Calculated properties

SiO2/Si(001) stack (structure 3), O atom (bonded to 2 Si at 1.62 to 1.63 Å with an angle of 146°; 2.3 Å from the defect's centre; 4.5 Å into the amorphous SiO2 from the interface) at an O vacancy (charge 0; 5.6 Å into the amorphous SiO2 from the interface) in a stack by r²SCAN ΔSCF on HSE06 geometries (remark: atoms' shifts narrowly missed their lab check; one small model of the interface) -> core-level O 1s binding-energy shift (relative to the mean line inside the amorphous SiO2 without the defect) -0.33 eV
monoclinic ZrO2 in P2_1/c, Ti_Zr–Y_Zr center, charge -1, atom: O with 1 Ti at 1.82 Å, 1 Zr at 2.18 Å and 1 Y at 2.26 Å, 1.8 Å from the defect by r²SCAN ΔSCF (remark: such values missed their lab check) -> core-level O 1s binding-energy shift (relative to the same site in the perfect crystal) -0.12 eV, core-level O 1s binding-energy shift (relative to the mean over O's sites in the perfect crystal) -0.34 eV, initial-state part of the O 1s shift (relative to the same site in the perfect crystal) 0.07 eV, final-state (screening) part of the O 1s shift (relative to the same site in the perfect crystal) -0.19 eV
a-SiO2 terminated by OSi(CH3)3 (2.1 nm⁻²) and OH (2.1 nm⁻²), O atom (in C5H8O2; bonded to C, and to Si of the surface; accepting an H bond from O) of reacted acetylacetone (enol) (turned into C6H11O2 (with CH3 from the slab, on Si)), coverage 0.69 per nm² by HSE06 ΔSCF on r²SCAN+rVV10 geometries (remark: not checked against measurements; one small patch, and a learned potential made the glass; the surface is metastable, as it has a lower form; other products may be lower) -> core-level O 1s binding-energy shift (relative to O bonded to C in gaseous Hacac) -0.58 eV
Ga-Zn-O in the amorphous phase (Ga:Zn at. ratio 1:5), O atom (neighbours Zn at 1.92 Å (which has 3 O), Zn at 1.92 Å (5 O), Zn at 1.95 Å (4 O), Zn at 1.96 Å (3 O); 2.53 Å from the defect) at an O vacancy holding one H (charge -1; as H on metal; the missing O was bonded to 4 Zn; nearest metals Zn at 1.6 Å, Zn at 1.7 Å, Zn at 1.7 Å, Zn at 2.2 Å and Zn at 3.5 Å) by LAK ΔSCF on r²SCAN geometries (remark: not checked against measurements; a learned potential made the glass; metals trap two of the electrons, and in HSE06 such forms are almost never as stable as charge +1; without the cell's charged background, about 0.2 eV higher per unit of positive charge) -> core-level O 1s binding-energy shift (relative to its element's mean in the defect-free film) -0.43 eV
In-Ga-O in the amorphous phase (In:Ga at. ratio 2:1), O atom (neighbours Ga at 1.80 Å (which has 4 O), Ga at 1.82 Å (4 O), In at 2.20 Å (6 O); 2.54 Å from the defect) at an O vacancy (charge +2; the missing O was bonded to 1 In and 2 Ga; nearest metals Ga at 2.6 Å, In at 2.7 Å, In at 2.9 Å, Ga at 2.9 Å and Ga at 3.5 Å) by LAK ΔSCF on r²SCAN geometries (remark: not checked against measurements; a learned potential made the glass; includes a lasting rearrangement of the glass; without the cell's charged background, about 0.2 eV higher per unit of positive charge) -> core-level O 1s binding-energy shift (relative to its element's mean in the defect-free film) 0.64 eV
HfO2/SiO2 gate stack on Si(110), O atom (bonded to 3 Hf at 1.97 to 2.27 Å; 2.7 Å from the defect's centre; 1.2 Å into the amorphous HfO2 from the SiO2/HfO2 interface nearest the channel's upper face) at an O vacancy (charge +2; 0.9 Å into the amorphous HfO2 from the SiO2/HfO2 interface nearest the channel's upper face) in a stack by HSE06 ΔSCF (remark: atoms' shifts narrowly missed their lab check; one small model of the interface; includes a wider rearrangement of the stack) -> core-level O 1s binding-energy shift (relative to the same atom without the defect) 0.93 eV
In-Zn-O in the amorphous phase (In:Zn at. ratio 2:1), O atom (neighbours In at 2.07 Å (which has 5 O), In at 2.21 Å (5 O), In at 2.26 Å (6 O), In at 2.28 Å (6 O); 2.63 Å from the defect) at interstitial H (charge -1; as H on metal; nearest metals In at 1.8 Å, In at 1.9 Å, Zn at 2.9 Å, In at 3.0 Å and In at 3.2 Å) by LAK ΔSCF on r²SCAN geometries (remark: not checked against measurements; a learned potential made the glass; usually not the lowest form at this charge; without the cell's charged background, about 0.2 eV higher per unit of positive charge) -> core-level O 1s binding-energy shift (relative to its element's mean in the defect-free film) -0.17 eV